DFT results

antipolar orthorhombic (Pbca) ZrO2 with N on 3.12% of the anion sites and Cl on 3.12% of the anion sites (stress-free, Zr32O60N2Cl2 cell) was studied in r2SCAN+rVV10, where its effective coordination number of Cl equals 3.1 and its mean bond length at Cl sites equals 2.509 angstrom.